Computed values

Hf/InSe monolayer with one upper-face Se monovacancy (one Hf atom, no substrate) / r²SCAN+rVV10 (remark: not checked against measurements; may not be converged; the atom pulls one of the sheet's from its place; the highest hop lies on one face, not in the crossing; a lower state that displaces an atom of the sheet isn't counted) / barrier to pass through the sheet from its deepest site 1.55 eV
amorphous gallium zinc oxide with an atomic Ga:Zn ratio of 1:5, Zn atom (with a share of the trapped electrons; neighbours O at 1.92, 1.96 and 2.31 Å; nearest metal Ga at 2.60 Å; 1.61 Å from the defect) at an O vacancy (charge 0; the missing O was bonded to 1 Ga and 2 Zn; nearest metals Ga at 1.6 Å, Zn at 1.6 Å, Zn at 1.7 Å, Zn at 3.2 Å and Ga at 3.3 Å) / r2SCAN meta-GGA (remark: such values missed their lab check; a learned potential made the glass) / quadrupole coupling C_Q of ⁶⁷Zn 27.5 MHz / field-gradient asymmetry η 0.16
Si DB backed by three Si atoms near the Si(001)/HfO2 interface, 0.7 Å into the Si from interface 2, the lower (001) face of Si against HfO2, total charge 0, reaction: Si• + HCl → Si-Cl + H / HSE06 + transition-state theory with a kT/h prefactor (remark: one path at one site in one model; the bonds that change differ from those named; the released atom ends up bonded, not free; an end point may not be fully relaxed; the products have a lower arrangement; not checked against measurements) / log10 of the zero-point-corrected reverse rate per second (at 125 °C) -0.2 / log10 of the zero-point-corrected reverse rate per second (at 400 °C) 5.4
missing O atom at the (100) 180° domain wall of ferroelectric orthorhombic HfO2 (space group Pca2₁), with the tetragonal pattern kept and the polar layers in register, charge +2, defect at (0.25, 0.75, 0.25) of the non-polar parent's cell, 3-fold O site, one defect per 51 Å² of wall, wall moving with oxygen staying in its cation tetrahedron / r²SCAN+rVV10 (remark: not checked against measurements; depends on the cell's width) / barrier for the same area of wall without the defect 0.308 eV
amorphous InGaZnO4 with a low mass density of 5.24 g cm⁻³, Zn atom (bonded to 5 O; 2.75 Å from the defect) at interstitial H (charge -1; as a hydroxyl; nearest metals Zn at 2.4 Å, In at 2.7 Å, Zn at 2.8 Å, In at 2.9 Å and In at 2.9 Å) / r2SCAN meta-GGA (remark: such values missed their lab check; a learned potential made the glass; it may ionize in a larger cell; metals trap two of the electrons, and in HSE06 such forms are almost never as stable as charge +1) / quadrupole coupling C_Q of ⁶⁷Zn 16.5 MHz / field-gradient asymmetry η 0.78
AlN(0001), with three F for every four top Al atoms, 1.33 nm² cell / HSE06-D3(BJ)//r²SCAN+rVV10 (remark: one edge is a state of the slab's back; the polar slab has an unscreened field) / highest occupied level of the slab (relative to vacuum) -9.32 eV / lowest unoccupied level of the slab (relative to vacuum) -5.23 eV
transition state of the gas-phase protolysis RuCp2 + N2H4 → Ru(NH2NH)Cp + CpH, singlet path / ωB97X-D3(BJ) / Ru-C distance (breaking bond) 2.34 Å / Ru-C Mayer bond order (breaking bond) 0.93 / H-N distance (breaking bond) 1.31 Å / H-N Mayer bond order (breaking bond) 0.36 / Ru-N distance (forming bond) 2.06 Å / Ru-N Mayer bond order (forming bond) 0.94
diamond (C), substitutional As dopant (AsC), charge +1 / r2SCAN meta-GGA / distance from As to C (the 4 nearest C) 1.77 Å / stretching force constant between As and C (the 4 nearest C) 29.8 eV/Å²